r2SCAN, of the electrons alone, at long wavelengths predicts that Tl2Pt3SnS6 [P-3m1] has a birefringence of 0.254 and a refractive index of 3.075. PBE0, of the electrons alone, at long wavelengths gives samarium aluminate [Pnma] a birefringence of 0.032 and a refractive index of 1.977.